DFT results

| Crystal | Case | Theory | Remark | Highest occupied molecular orbital (HOMO) energy with respect to the vacuum on the atom's side of the sheet [eV] | Lowest unoccupied eigenvalue aligned to the electrostatic vacuum potential on the atom's side [eV] |
|---|---|---|---|---|---|
| one Sr atom on substrate-free monolayer 1H-MoTe2 with one vacant Mo site | adsorption geometry, 62-atom sheet under periodic boundary conditions | HSE06+rVV10 on r2SCAN+rVV10 geometries | the spin state depends on the k-mesh | -4.06 | -3.40 |
| one Cd atom on free-standing monolayer 1H-MoTe2 with two Te vacancies, one in each face and as close as they can be | where it lands, in a periodic sheet of 61 atoms | HSE06+rVV10 on r2SCAN+rVV10 geometries | - | -4.88 | -3.97 |